Simulation summary

With DFT (r2SCAN), we obtain for the (0 0 1) facet of ZrRh2SnSb2 in P-4m2 a r2SCAN molecular adsorption energy of H2 of -0.46 eV.
With DFT (r2SCAN), we obtain for the (1 1 0) facet of Ca6HfS8 in Fm-3m a r2SCAN molecular adsorption energy of H2 of -0.13 eV.
With DFT (r2SCAN), we obtain for the (1 1 0) facet of NbGaGe in Fdd2 a r2SCAN molecular adsorption energy of H2 of -0.45 eV.
Calculations on the (100) surface of TaMoO4 in I41md with DFT (r2SCAN) yield a r2SCAN molecular adsorption energy of H2 of -0.45 eV.
With DFT (r2SCAN), we obtain for the (110) surface of Al7RhO12 in P-1 a r2SCAN molecular adsorption energy of H2 of -0.94 eV.
With DFT (r2SCAN), we obtain for the (010) surface of BaReO4 in Cmcm a r2SCAN molecular adsorption energy of H2 of -0.05 eV.
With DFT (r2SCAN), we obtain for the (1 3 0) facet of Sc4TeS2 in Cmcm a r2SCAN molecular adsorption energy of H2 of -0.21 eV.
Calculations on the (113) surface of MoRe2As7 in Cmce with DFT (r2SCAN) yield a r2SCAN molecular adsorption energy of H2 of -0.49 eV.
Calculations on the (10-11) facet of Cu3Pd12SnS7 in R3m with DFT (r2SCAN) yield a r2SCAN molecular adsorption energy of H2 of -0.34 eV.
With DFT (r2SCAN), we obtain for the (2 0 1) facet of Li2MgO2 in Pmma a r2SCAN molecular adsorption energy of H2 of -0.08 eV.
With DFT (r2SCAN), we obtain for the (11-23) facet of Ti9O2N4 in P-3c1 a r2SCAN molecular adsorption energy of H2 of -0.51 eV.
With DFT (r2SCAN), we obtain for the (0001) facet of Li7Pt2Bi3 in P-3m1 a r2SCAN molecular adsorption energy of H2 of -0.19 eV.
With DFT (r2SCAN), we obtain for the (1 1 2) facet of Y3MgONSe3 in P21/m a r2SCAN molecular adsorption energy of H2 of -0.15 eV.
Calculations on the (1 1 -2) facet of Y5Mo2O12 in C2/m with DFT (r2SCAN) yield a r2SCAN molecular adsorption energy of H2 of -0.14 eV.
Calculations on the (1 0 0) facet of RhSiTe in P21/c with DFT (r2SCAN) yield a r2SCAN molecular adsorption energy of H2 of -0.23 eV.
Calculations on the (0 0 1) facet of Y4BiSe4 in I4/m with DFT (r2SCAN) yield a r2SCAN molecular adsorption energy of H2 of -0.19 eV.
Calculations on the (110) surface of Pd3As in I-4 with DFT (r2SCAN) yield a r2SCAN molecular adsorption energy of H2 of -0.20 eV.
With DFT (r2SCAN), we obtain for the (1 0 2) facet of Y2BiO2 in Amm2 a r2SCAN molecular adsorption energy of H2 of -0.11 eV.
With DFT (r2SCAN), we obtain for the (1 0 0) facet of Zr32C31 in Pm-3m a r2SCAN molecular adsorption energy of H2 of -0.16 eV.
With DFT (r2SCAN), we obtain for the (1 0 1) facet of calcium orthostannate in Pbam a r2SCAN molecular adsorption energy of H2 of -0.15 eV.
Calculations on the (1 0 0) facet of NaLiBaGeO4 in I-4 with DFT (r2SCAN) yield a r2SCAN molecular adsorption energy of H2 of -0.12 eV.
Calculations on the (1 1 1) facet of MgNi3N in Pm-3m with DFT (r2SCAN) yield a r2SCAN molecular adsorption energy of H2 of -0.09 eV.
With DFT (r2SCAN), we obtain for the (0 0 1) facet of beta′-YMg7 a r2SCAN molecular adsorption energy of H2 of -0.18 eV.
With DFT (r2SCAN), we obtain for the (0 1 0) facet of NaNi17CuIn36Sn5 in P1 a r2SCAN molecular adsorption energy of H2 of -0.40 eV.
With DFT (r2SCAN), we obtain for the (0 2 1) facet of Ba2LaReO6 in P-1 a r2SCAN molecular adsorption energy of H2 of -0.13 eV.
Calculations on the (0 2 1) facet of ThSnGe in Cmcm with DFT (r2SCAN) yield a r2SCAN molecular adsorption energy of H2 of -0.14 eV.
With DFT (r2SCAN), we obtain for the (0 1 0) facet of Th5InAs4 in Cmcm a r2SCAN molecular adsorption energy of H2 of -0.16 eV.
Calculations on the (1 1 1) facet of Sc3AlO6 in Ia-3 with DFT (r2SCAN) yield a r2SCAN molecular adsorption energy of H2 of -0.13 eV.
With DFT (r2SCAN), we obtain for the (-1012) facet of MgTiV4O9 in P-3 a r2SCAN molecular adsorption energy of H2 of -0.27 eV.
With DFT (r2SCAN), we obtain for the (011) surface of Co4SiP3 in Pm a r2SCAN molecular adsorption energy of H2 of -0.07 eV.
Calculations on the (1 1 0) facet of LiRuAlSi in F-43m with DFT (r2SCAN) yield a r2SCAN molecular adsorption energy of H2 of -0.13 eV.
With DFT (r2SCAN), we obtain for the (1 0 1) facet of CoSbSe in Pmn21 a r2SCAN molecular adsorption energy of H2 of -0.36 eV.